Calculated properties

## amorphous In-Ga-Zn oxide (In:Ga:Zn = 1:2:1), O atom (bonded to 2 Ga and 1 Zn; 3.06 Å from the defect) at interstitial H (charge -1; as H on metal; nearest metals Ga at 1.5 Å, Ga at 2.6 Å, Ga at 2.8 Å, Ga at 3.4 Å and Zn at 3.4 Å)
r²SCAN results
remark: such values missed their lab check; a learned potential made the glass; usually not the lowest form at this charge; includes a lasting rearrangement of the glass
nuclear quadrupole coupling constant C_Q of ¹⁷O: 4.62 MHz
quadrupole asymmetry parameter η: 0.31

## aminated monoclinic HfO2(001), with 3.8 bridging NH2 and 3.8 bridging OH per nm², O atom (bonded to H and O, and to Hf of the surface) of intact adsorbed H2O2, coverage 0.95 per nm²
r2SCAN on r2SCAN+rVV10 geometries results
remark: the surface is metastable, as it has a lower form; less sure, as electrons probably drifted into a level that the hole pulls down
final-state partial charge on O from Bader analysis, including the charge of the core hole: -0.66 e
extra electrons in the adsorbate's Bader volumes with the core hole relative to the ground state (overestimate of charge transfer): 0.39

## gas-phase oxidative-addition pathway from RhH(PF3)3 + H2O to RhH2(OH)(PF3)3
PW6B95-D3(BJ)//ωB97X-D3(BJ) results
remark: the same calculation in ωB97M-V missed its lab check on transition metals' reaction enthalpies; a species has a lower, rearranged form
298 K reaction enthalpy: 60.7 kJ mol⁻¹

## isolated Ni adatom on clean β-Si3N4(0001)
transition-state theory on PBEsol with r2SCAN+rVV10's prefactor results
remark: the same calculation in r2SCAN+rVV10 missed its lab check on barriers; functionals disagree on its spin; the surface is metastable, as it has a lower form
hop frequency per pathway in the easiest direction at 25 °C: 5.5e-18 s⁻¹
hop frequency per pathway in the easiest direction at 100 °C: 5.8e-12 s⁻¹
hop frequency per pathway in the easiest direction at 250 °C: 4.2e-05 s⁻¹
hop frequency per pathway in the easiest direction at 400 °C: 0.27 s⁻¹

## SiO2(101) surface in the α-cristobalite phase with a silanol number of 4.9 OH/nm² (single silanols), etch step (*NH)(*O)2SiF + HCl(g) → (*NH)(*O)SiClF + *OH (HCl breaking the Si-O back bond; NH in place of one of the site's O neighbours), A_cell = 1.63 nm²
r2SCAN+rVV10 results
ΔE_ZPE, adsorbed reactant to TS: 0.07 eV
zero-point correction to the barrier measured from the separated reactants: 0.12 eV
zero-point contribution to the adsorption energy of the reactant: 0.05 eV
ZPE correction to the reaction energy (separated reactants → product): 0.13 eV

## amorphous gallium zinc oxide with an atomic Ga:Zn ratio of 5:1, O atom (bonded to 2 Ga and 1 Zn at 1.86 to 2.01 Å), defect-free, melt-quenched sample 5
r²SCAN results
remark: such values missed their lab check; a learned potential made the glass
nuclear quadrupole coupling constant C_Q of ¹⁷O: 5.51 MHz
quadrupole asymmetry parameter η: 0.46

## layered hexagonal AlN co-doped with 8.33 cat% Li and 16.7 cat% Ti, held flat, stress-free, Al36Ti8Li4N48 SQS supercell, one configuration
HSE06 on r2SCAN+rVV10 geometries results
remark: not checked against measurements
energy relative to the wurtzite-type (B4) structure: 75.6 meV per formula unit

## N in-diffusion at Si-terminated ZrSi2(021), axes c < a < b, weakest-bound atom of a 9.8 N atoms/nm² adlayer (6 per cell), others kept on the surface, from its most stable surface site to its most stable site within 2.58 Å below the surface
r2SCAN+rVV10 + harmonic transition-state theory on rescaled rev-vdW-DF2 geometries and vibrations results
remark: not checked against measurements; the layer reconstructs the surface, and other reconstructions may be lower
log₁₀ k (T = 200 °C, k in s⁻¹): 7.0
log₁₀ k (T = 300 °C, k in s⁻¹): 8.1
log₁₀ k (T = 400 °C, k in s⁻¹): 8.8